First-principles data

r²SCAN gives orthorhombic SrPbAlNbO6 (No. 44) an average volume per atom of 13.6 Å3/atom.
r²SCAN gives skutterudite Ge3Ir2S3 an average volume per atom of 18.1 Å3/atom.
r2SCAN+rVV10 gives HgIn2S2 (P-3m1) an average volume per atom of 27.6 Å3/atom.
r2SCAN+rVV10 gives rhombohedral Au4Sn5 (No. 160) an average volume per atom of 23.3 Å3/atom.